Simulation summary

crystal & symmetry & case & theory & remark & hole mobility at 300 K (in the strained plane, on average) [cm²/(V s)] & hole mobility at 300 K (normal to the strained plane) [cm²/(V s)] \\
\hline
ordered AlP0.5As0.5 & P-4m2, #115 & +1% biaxial strain in the (001) plane & PBEsol on HSE06 bands with spin–orbit coupling & doubtful & 146.5 & 166.1 \\